Simulation summary

Q: What does PBE give for AlSc₂N₃ (I4/mmm) (+2% uniaxial deformation along [110]) (remark: without LO-TO splitting)?
A: The highest phonon wavenumber at q = 0 (without LO–TO splitting) is 705 cm^-1.

Task: estimate the PBEsol result for LiPSe2 (Cc) (+2.4% biaxial strain in the (100) plane, other dimensions held).
Answer: calculated minimum direct band gap 0.849 eV

Task: estimate the PBE+D3(BJ) result for AlB₃N₃As (P3m1).
Answer: near-Fermi-level density of states (DOS, window half-width ≈ 0.2 eV) 0.195 states/eV per atom

Q: What does PBEsol give for Nb6PtAl (Pm-3)?
A: The calculated density is 9.575 g/cm^3, the nearest-neighbor distance averaged over all atoms is 2.623 Å, the a-axis lattice constant is 5.132 Å and the average Nb-site bond length (14 nearest neighbors) is 2.982 Å.

Task: estimate the PBE result for BaPSe₃ (P2₁/c) (+0.8% uniaxial deformation along [001]).
Answer: directionally averaged hole effective mass (harmonic mean) 1.116 m_e, total energy per atom referenced to zero strain 0.187 meV atom⁻¹ and uniaxial stress σ (positive in tension) 0.263 GPa

Q: What does CHGNet 0.3.0 (machine-learned potential) give for ZnHgSSe (R3m) (remark: without LO-TO splitting)?
A: The highest phonon wavenumber at q = 0 (without LO–TO splitting) is 226 cm^-1.

Task: estimate the PBE result for delafossite CuInO2 (R-3m) (-0.8% biaxial strain in the (10-10) plane).
Answer: total energy per atom referenced to zero strain 1.534 meV atom⁻¹ and average in-plane normal stress (+ tensile, − compressive) -2.007 GPa

Q: What does MS2 give for a free-standing 2D crystal of gallium(II) telluride?
A: The CBM effective mass is 0.28 m_e.